Calculated properties

Compound, Space group, System, Theory, Remark, Result
ScIn3GaN5, R3m, "neutral N vacancy (next to 3 In and 1 Sc), 30-atom cell", DD-r2SCANH, doubtful, net spin magnetization integrated over the cell 1 Bohr magnetons
CaIn₂Te₄, "Cccm, No. 66", "Bi substituting for Te (site 2 of 2), 1 out of 16", r2SCAN+D3(BJ)-ATM, -, net spin magnetization integrated over the cell 1 Bohr magnetons; maximum atom-resolved spin moment 0.353 Bohr magnetons
Ba₃W₂O₉, "R3̄c, No. 167", "Ir substituting for W, 1 out of 4", GGA-PBEsol, -, net spin magnetization integrated over the cell 3 Bohr magnetons
Ba₂GeSe₄, "P2₁/m, No. 11", "Fe substituting for Ge, 1 out of 4", r²SCAN, -, net spin magnetization integrated over the cell 4 Bohr magnetons; maximum atom-resolved spin moment 3.323 Bohr magnetons
wurtzite MgSe, P63mc, "Sb substituting for Se, 1 in 24", WC, -, net spin magnetization integrated over the cell 1 Bohr magnetons; maximum atom-resolved spin moment 0.563 Bohr magnetons
BaNiO₃, "P6₃mc, No. 186", "Re substituting for Ni, 1 out of 6", PBEsol+SOC, -, net spin magnetization integrated over the cell 2.994 Bohr magnetons; maximum atom-resolved spin moment 1.033 Bohr magnetons; maximum absolute local orbital moment 0.064 Bohr magnetons
Hf₂CoAl₃, "P6₃/mmc, No. 194", "neutral missing Hf atom, 36 atoms per supercell", HSE06, doubtful, net spin magnetization integrated over the cell 10.87 Bohr magnetons
Sc5Al3N8, P4mm, "neutral N vacancy (site 5 of 6), 32-atom cell", optB88-vdW, "doubtful: the moment doesn't fit the electron count, so bands are partly filled on this k-mesh", net spin magnetization integrated over the cell 0.554 Bohr magnetons; maximum atom-resolved spin moment 0.074 Bohr magnetons
NiCu₂, "P3̄m1, No. 164", "neutral missing Ni atom, 27 atoms per supercell", HSE06, doubtful, net spin magnetization integrated over the cell 5.709 Bohr magnetons
SrBi₂O₄, "C2/m, No. 12", "Rh substituting for Bi (site 2 of 2), 1 out of 8", r2SCAN+D3(BJ)-ATM, -, net spin magnetization integrated over the cell 2 Bohr magnetons; maximum atom-resolved spin moment 1.071 Bohr magnetons
beta-BiTaO₄, -, "Rh substituting for Ta (site 1 of 2), 1 out of 4", r2SCAN-L, -, net spin magnetization integrated over the cell 2 Bohr magnetons; maximum atom-resolved spin moment 0.850 Bohr magnetons
MnHfAs₂O₈, "I4̄m2, No. 119", "neutral missing As atom (site 1 of 2), 36 atoms per supercell", r²SCAN, not the ground state, net spin magnetization integrated over the cell 10 Bohr magnetons; maximum atom-resolved spin moment 4.095 Bohr magnetons
Y₃Sc₃In₂N₈, "Pm, No. 6", "Hg substituting for In (site 1 of 2), 1 out of 4", r²SCAN, -, net spin magnetization integrated over the cell 0.954 Bohr magnetons; maximum atom-resolved spin moment 0.147 Bohr magnetons
CaAgRhH₆, "F4̄3m, No. 216", "Na substituting for Ca, 1 out of 8", HSE06, doubtful, net spin magnetization integrated over the cell 0.988 Bohr magnetons
Mg3BN3, P4/mmm, "neutral Mg vacancy (4-fold site), 56-atom cell", GGA-PBEsol, "doubtful: the moment doesn't fit the electron count, so bands are partly filled on this k-mesh", net spin magnetization integrated over the cell 1.778 Bohr magnetons; maximum atom-resolved spin moment 0.251 Bohr magnetons
WPt₆Ni, "P4/mmm, No. 123", "neutral missing Ni atom, 32 atoms per supercell", HISS, doubtful, net spin magnetization integrated over the cell 6.205 Bohr magnetons